DFT results

1. gaseous tetrachlorooxomolybdenum (MoOCl4), O atom (bonded to Mo), isolated molecule: HSE06 ΔSCF on r2SCAN+rVV10 geometries (remark: its lab check passed, but lacked some of these elements) core-level O 1s binding energy (from the vacuum level, calibrated to one measured line) 539.22 eV, core-level O 1s binding-energy shift (relative to O bonded to 2 H in gaseous H2O) -0.68 eV
2. clean α-Al2O3(0001) slab, surface O atom (bonded to 2 Al, and to Si of the adsorbate; 0.3 Å above the adsorbate-free surface's top heavy atom) beside intact adsorbed SiF4, coverage 0.73 per nm²: HSE06 ΔSCF on r2SCAN+rVV10 geometries (remark: its lab check passed, but had no case like this; partly dissociated, with a bond stretched by over 18%; a bond of the surface opens) core-level O 1s binding energy (from the vacuum level of the adsorbate-free surface, calibrated to one measured line) 537.59 eV, core-level O 1s binding-energy shift (relative to the substrate's own line) 2.35 eV
3. a-HfO2 (6.7 OH/nm²), O atom (bonded to H and C; donating an H bond to O) of intact adsorbed EtCOOH, coverage 0.84 per nm²: r2SCAN ΔSCF on r2SCAN+rVV10 geometries (remark: its lab check passed, but had no case like this; one small patch, and a learned potential made the glass) core-level O 1s binding energy (from the vacuum level of the adsorbate-free surface, calibrated to one measured line) 538.28 eV, core-level O 1s binding-energy shift (relative to the substrate's own line) 3.93 eV, initial-state part of the O 1s shift (relative to the substrate's own line) 2.58 eV, final-state (screening) part of the O 1s shift (relative to the substrate's own line) 1.35 eV
4. amorphous SiO2 with 4.1 Si-CH3 per nm², O atom (in a molecule with no bond to the surface; bonded to C) of intact adsorbed benzaldehyde, coverage 0.69 per nm²: r2SCAN ΔSCF on r2SCAN+rVV10 geometries (remark: its lab check passed, but had no case like this; one small patch, and a learned potential made the glass; at best metastable, as a reacted form is lower) core-level O 1s binding energy (from the vacuum level of the adsorbate-free surface, calibrated to one measured line) 536.30 eV, core-level O 1s binding-energy shift (relative to the substrate's own line) -1.03 eV, initial-state part of the O 1s shift (relative to the substrate's own line) -0.41 eV, final-state (screening) part of the O 1s shift (relative to the substrate's own line) -0.62 eV
5. monoclinic ZrO2(010) between TiN(001) electrodes with 5.5 more O per nm², O atom (bonded to 1 Ti at 1.85 Å and 2 Zr at 2.11 to 2.29 Å; 1.1 Å from the defect's centre; 2.0 Å into the monoclinic ZrO2(010) from the electrode's outer plane) at an O vacancy (2.0 Å into the monoclinic ZrO2(010) from the electrode's outer plane) in a stack: LAK ΔSCF on r2SCAN geometries (remark: atoms' shifts narrowly missed their lab check; one small model of the interface; includes a wider rearrangement of the stack; atoms move off their sites; the defect has rebonded away from its first site; the oxide's binding energies are probably too high) core-level O 1s binding energy (from the Fermi level, calibrated to one measured line) 530.06 eV
6. monoclinic HfO2(010) sandwiched between TiN(001) electrodes with an excess of 3.7 O atoms/nm², O atom (bonded to 2 Hf at 1.98 to 2.00 Å and 1 La at 2.21 Å; bonded to the added La; 2.4 Å into the monoclinic HfO2(010) from the electrode's outer plane) at La on Ti's site (0.5 Å outside the electrode's outer plane) in a stack: LAK ΔSCF on r2SCAN geometries (remark: atoms' shifts narrowly missed their lab check; one small model of the interface; the oxide's binding energies are probably too high) core-level O 1s binding energy (from the Fermi level, calibrated to one measured line) 530.43 eV
7. clean TiN(100) slab, O atom (bonded to Ti of the surface) of the adsorbed product of the step RuO4 → RuO3* + O*, coverage 0.86 per nm²: RPBE ΔSCF on r2SCAN+rVV10 geometries (remark: its lab check passed, but had no case like this; may be in another magnetic state; the product may have lower forms) core-level O 1s binding energy (from the Fermi level, calibrated to one measured line) 528.78 eV
8. adsorbate-free W(110), O atom (bonded to H and C, and to W of the surface; donating an H bond to O) of intact adsorbed acetylacetone (enol), coverage 0.88 per nm²: r2SCAN ΔSCF on r2SCAN+rVV10 geometries (remark: its lab check passed, but had no case like this) core-level O 1s binding energy (from the Fermi level, calibrated to one measured line) 532.81 eV
9. Si(100)-(2×1) with two Cl atoms per dimer, one at each end, O atom (in C2H4O; bonded to C, and to Si of the surface) of reacted MeCHO (inserted into a surface Si-Si bond), coverage 0.85 per nm²: PBEsol ΔSCF on r2SCAN+rVV10 geometries (remark: other products may be lower) core-level O 1s binding energy (from the vacuum level of the adsorbate-free surface, calibrated to one measured line) 537.22 eV
10. clean GaAs(110) slab, O atom (bonded to C, and to Ga of the surface) of intact adsorbed acetic acid, coverage 0.74 per nm²: HSE06 ΔSCF on r2SCAN+rVV10 geometries (remark: its lab check passed, but had no case like this; less sure, as electrons probably drifted into a level that the hole pulls down) core-level O 1s binding energy (from the vacuum level of the adsorbate-free surface, calibrated to one measured line) 537.88 eV
11. hydroxyl-covered hexagonal La2O3(0001) bearing 10.0 OH groups per square nanometer, surface O atom (bonded to 2 La, and to Hf of the adsorbate; 0.2 Å below the adsorbate-free surface's top heavy atom; one of 2 alike) beside the adsorbed product of the step O-H* + O-Hf(NEtMe)3* → (O)2Hf(NEtMe)2* + HNEtMe (earlier: Hf(NEtMe)4 binds at O-H and loses NEtMe as HNEtMe), coverage 0.83 per nm²: PBEsol ΔSCF on r2SCAN+rVV10 geometries (remark: its lab check passed, but had no case like this; one of several forms of this termination; the surface is metastable, as it has a lower form; the product may have lower forms; a little less sure, as it converged slowly) core-level O 1s binding energy (from the vacuum level of the adsorbate-free surface, calibrated to one measured line) 532.69 eV
12. adsorbate-free Ru(0001), O atom (in C4H10AlO; bonded to C and Al, and to Ru of the surface) of reacted AlMe2(OiPr) (split into C4H10AlO (on Ru) and CH3 (on Ru)), coverage 0.99 per nm²: r2SCAN ΔSCF on r2SCAN+rVV10 geometries (remark: its lab check passed, but had no case like this; other products may be lower) core-level O 1s binding energy (from the Fermi level, calibrated to one measured line) 531.12 eV
13. gaseous tris(acetylacetonato)iridium (Ir(acac)3), O atom (bonded to C and Ir; one of 6 alike), isolated molecule: r2SCAN ΔSCF on r2SCAN+rVV10 geometries (remark: its lab check passed, but lacked some of these elements) core-level O 1s binding energy (from the vacuum level, calibrated to one measured line) 536.95 eV, core-level O 1s binding-energy shift (relative to O bonded to 2 H in gaseous H2O) -2.95 eV, initial-state part of the O 1s shift (relative to O bonded to 2 H in gaseous H2O) 0.08 eV, final-state (screening) part of the O 1s shift (relative to O bonded to 2 H in gaseous H2O) -3.03 eV
14. clean NiSi(010) (Pnma setting, b the shortest axis), O atom (bonded to N, and to Si of the surface) of intact adsorbed Co(CO)3(NO), coverage 0.89 per nm²: r2SCAN ΔSCF on r2SCAN+rVV10 geometries (remark: its lab check passed, but had no case like this; the thin slab distorts; the surface is metastable, as it has a lower form; partly dissociated, with a bond stretched by over 18%; a bond of the surface opens) core-level O 1s binding energy (from the Fermi level, calibrated to one measured line) 531.11 eV
15. sandwich of m-phase HfO2(010) between tungsten (110) slabs (oxygen content raised by 5.6 atoms per nm²), O atom (bonded to 4 Hf at 2.12 to 2.39 Å; 3.5 Å from the defect's centre; 4.1 Å into the monoclinic HfO2(010) from the electrode's outer plane) at N on O's site (1.7 Å into the monoclinic HfO2(010) from the electrode's outer plane) in a stack: r2SCAN ΔSCF (remark: atoms' shifts narrowly missed their lab check; one small model of the interface; the oxide's binding energies are probably too high) core-level O 1s binding energy (from the Fermi level, calibrated to one measured line) 531.42 eV
16. clean anatase TiO2(101), surface O atom (bonded to O and 3 Ti; 0.5 Å below the adsorbate-free surface's top heavy atom; one of 2 alike) beside reacted F2 (split into 2 × F (on Ti)), coverage 0.86 per nm²: r2SCAN ΔSCF on r2SCAN+rVV10 geometries (remark: its lab check passed, but had no case like this; other products may be lower; less sure, as electrons probably drifted into a level that the hole pulls down) core-level O 1s binding energy (from the vacuum level of the adsorbate-free surface, calibrated to one measured line) 538.02 eV, core-level O 1s binding-energy shift (relative to the substrate's own line) 2.44 eV, final-state (screening) part of the O 1s shift (relative to the substrate's own line) 0.39 eV